At the r2SCAN+rVV10 level, Y3Zr7Pt7Au3Pb7Sn3 (No. 160) shows a shear modulus of 55 GPa and a modulus of elasticity of 143 GPa.
At the DFT (r2SCAN) level, CaGe2O5 (P-1) shows a shear modulus of 65 GPa and a modulus of elasticity of 169 GPa.
According to DFT (r2SCAN), black dioptase (CuSiO3) (No. 148) has a shear modulus of 35 GPa and a modulus of elasticity of 93 GPa.
At the DFT (PBEsol) level, YGe (yttrium germanide) (No. 62) shows a shear modulus of 63 GPa and a modulus of elasticity of 153 GPa.
At the DFT (r2SCAN) level, W9Tc11Zn3Si37 (tungsten technetium zinc silicide) (No. 99) shows a shear modulus of 171 GPa and a modulus of elasticity of 409 GPa.
At the DFT (r2SCAN) level, Te20O41 (No. 1) shows a shear modulus of 25 GPa and a modulus of elasticity of 57 GPa.
According to DFT (r2SCAN), Be7H12F2 (No. 145) has a shear modulus of 26 GPa and a modulus of elasticity of 59 GPa.
At the DFT (r2SCAN) level, PbMgMo3O12 (lead magnesium molybdenum oxide) (No. 14) shows a shear modulus of 20 GPa and a modulus of elasticity of 46 GPa.
At the DFT (r2SCAN) level, CaPb3W4O16 (P-4) shows a shear modulus of 29 GPa and a modulus of elasticity of 76 GPa.
At the DFT (r2SCAN) level, FeSn2 (I4/mcm) shows a shear modulus of 61 GPa and a modulus of elasticity of 147 GPa.
At the DFT (r2SCAN) level, TiMoGa2Ge2 (titanium molybdenum gallium germanide) (No. 1) shows a shear modulus of 97 GPa and a modulus of elasticity of 238 GPa.
According to DFT (r2SCAN), LaCeO2 (lanthanum cerium oxide) (No. 166) has a shear modulus of 71 GPa and a modulus of elasticity of 181 GPa.
According to DFT (r2SCAN), WSi2 (C2/c) has a shear modulus of 181 GPa and a modulus of elasticity of 432 GPa. Experimentally, WSi2 (I4/mmm) has a shear modulus of 204 GPa and a Young's modulus of 468 GPa.
At the DFT (r2SCAN) level, Ba2Ag2ZnO2Se2 (No. 64) shows a shear modulus of 31 GPa and a modulus of elasticity of 79 GPa.
According to DFT (r2SCAN), CuTcO4 (copper technetium oxide) (No. 14) has a shear modulus of 72 GPa and a modulus of elasticity of 187 GPa.
According to DFT (r2SCAN), Rb2MgMn2ZnAs4 (No. 21) has a shear modulus of 18 GPa and a modulus of elasticity of 43 GPa.
At the DFT (r2SCAN) level, full-Heusler Ni2ZrSn shows a shear modulus of 54 GPa and a modulus of elasticity of 147 GPa.
At the r2SCAN+rVV10 level, stannite-type Cu2CdSnS4 shows a shear modulus of 25 GPa and a modulus of elasticity of 67 GPa.
At the r2SCAN+rVV10 level, In2GaAlP4 (Pc) shows a shear modulus of 42 GPa and a modulus of elasticity of 108 GPa.
At the DFT (r2SCAN) level, CsNbTeO6 (No. 149) shows a shear modulus of 21 GPa and a modulus of elasticity of 56 GPa.
According to DFT (r2SCAN), Li10Mg3Zn7N10 (lithium magnesium zinc nitride) (No. 115) has a shear modulus of 94 GPa and a modulus of elasticity of 224 GPa.
According to DFT (PBEsol), CaScHf2ON3 (No. 129) has a shear modulus of 149 GPa and a modulus of elasticity of 359 GPa.
According to r2SCAN+rVV10, KYMgCdSeS3 (No. 160) has a shear modulus of 22 GPa and a modulus of elasticity of 59 GPa.
According to DFT (r2SCAN), Zn4B6O12Te (No. 217) has a shear modulus of 88 GPa and a modulus of elasticity of 228 GPa.
At the DFT (r2SCAN) level, RbSc2Ti3N6 (P-3m1) shows a shear modulus of 119 GPa and a modulus of elasticity of 295 GPa.
At the r2SCAN+rVV10 level, GeAs2O7 (No. 167) shows a shear modulus of 44 GPa and a modulus of elasticity of 111 GPa.
According to r2SCAN+rVV10, TlBO2 (No. 76) has a shear modulus of 16 GPa and a modulus of elasticity of 40 GPa.
According to DFT (r2SCAN), AcI3 (actinium iodide) (No. 176) has a shear modulus of 11 GPa and a modulus of elasticity of 29 GPa.
According to DFT (r2SCAN), Y2SnSb (R-3m) has a shear modulus of 21 GPa and a modulus of elasticity of 56 GPa.
At the DFT (PBEsol) level, ScTiTaOs4Al (No. 123) shows a shear modulus of 123 GPa and a modulus of elasticity of 317 GPa.
At the r2SCAN+rVV10 level, alpha-Cs2MoO4 (No. 62) shows a shear modulus of 11 GPa and a modulus of elasticity of 29 GPa.
At the r2SCAN+rVV10 level, BaW4N6 (barium tungsten nitride) (No. 25) shows a shear modulus of 83 GPa and a modulus of elasticity of 222 GPa.